PET-OMat-S (machine-learned potential) gives TiCdGa2 (P4/mmm) a formation energy of -0.22 eV atom⁻¹.
LDA gives Sn1 Sr4 Te5 (#166) a formation energy of -1.54 eV atom⁻¹.
HSE06 gives Cu2 Si2 Sr1 (#139) (remark: doubtful: it includes the strain energy of another functional's geometry) a formation energy of -0.33 eV atom⁻¹.
PBEsol gives Cd1 O8 Sc4 Zn1 (#216) a formation energy of -2.94 eV atom⁻¹.
HSE06 gives As2 S1 Sc3 (#71) a formation energy of -1.78 eV atom⁻¹.
RPA@r2SCAN gives RbN3 (P4/mmm) a formation energy of 0.00 eV atom⁻¹. Experimentally, RbN3 (I4/mcm) has a formation enthalpy of -0.29 kJ/mol.
HSE06 gives Co2 Cu1 Ti2 (#71) a formation energy of 0.10 eV atom⁻¹.
MACE-MPA-0 (machine-learned potential) predicts that Cs2 I2 Na2 O1 (#139) has a formation energy of -1.40 eV atom⁻¹.
r2SCAN+D3(BJ) predicts that N1 O5 V1 (#129) has a formation energy of -0.99 eV atom⁻¹.
r2SCAN+D3(BJ) gives Cd1 Cu2 S1 Sn1 Te3 (#8) a formation energy of -0.30 eV atom⁻¹.
PET-OMat-S (machine-learned potential) predicts that Au4 La2 Nb3 Ta1 (#21) has a formation energy of -0.17 eV atom⁻¹.
optB86b-vdW gives C2 Mo1 W1 (#174) a formation energy of 0.07 eV atom⁻¹.
r2SCAN predicts that chalcopyrite AgTlSe₂ (#122) has a formation energy of -0.25 eV atom⁻¹.
r2SCAN gives inverse perovskite Sc₃AlN a formation energy of -1.22 eV atom⁻¹.
LDA predicts that Al7 Bi2 P3 Sb2 (#160) (remark: doubtful: it includes the strain energy of another functional's geometry) has a formation energy of -0.22 eV atom⁻¹.
PBEsol predicts that Ag1 Cu2 Sn2 (#187) has a formation energy of 0.20 eV atom⁻¹.
PBEsol predicts that Cd1 Mg1 O2 (#15) has a formation energy of -1.74 eV atom⁻¹.
SCAN predicts that Cd4 Pb1 Se4 Te1 (#8) (remark: doubtful: it includes the strain energy of another functional's geometry) has a formation energy of -0.57 eV atom⁻¹.
MS-PBEl gives Se2 Te2 V1 W1 (#156) (remark: doubtful: it includes the strain energy of another functional's geometry) a formation energy of -0.39 eV atom⁻¹.
r2SCAN gives In1 O6 Sb2 Sc1 (#146) (remark: doubtful) a formation energy of -2.06 eV atom⁻¹.
HSE06 predicts that Al4 As3 In2 N3 (#156) (remark: doubtful: it includes the strain energy of another functional's geometry) has a formation energy of -0.36 eV atom⁻¹.
MACE-MPA-0 (machine-learned potential) predicts that Lu1 N2 O1 Ta1 (#26) has a formation energy of -2.02 eV atom⁻¹.
r2SCAN predicts that NbWB2 (Pmc21) has a formation energy of -0.62 eV atom⁻¹.
optB88-vdW predicts that Au1 K1 (#63) (remark: doubtful: it includes the strain energy of another functional's geometry) has a formation energy of -0.41 eV atom⁻¹.
PBEsol predicts that Cs1 Rb1 Sb2 Zn2 (#164) has a formation energy of -0.36 eV atom⁻¹.
rev-vdW-DF2 gives Cu1 Sb1 Se1 (#31) a formation energy of -0.10 eV atom⁻¹.
MACE-MPA-0 (machine-learned potential) gives As3 La4 Pt4 Sb1 (#44) a formation energy of -1.28 eV atom⁻¹.
HSE06 gives Ge1 Pd1 (#129) a formation energy of -0.52 eV atom⁻¹.
LDA gives F6 Ga1 Y1 (#148) a formation energy of -3.57 eV atom⁻¹.
PBEsol gives Cu2 Ga2 O5 (#160) a formation energy of -1.21 eV atom⁻¹.
r2SCAN+D3(BJ)-ATM gives B6As3PSb2 (P1) (remark: doubtful: it includes the strain energy of another functional's geometry) a formation energy of 0.01 eV atom⁻¹.
r2SCAN+SOC predicts that Mo5 Ta3 (#69) has a formation energy of -0.12 eV atom⁻¹.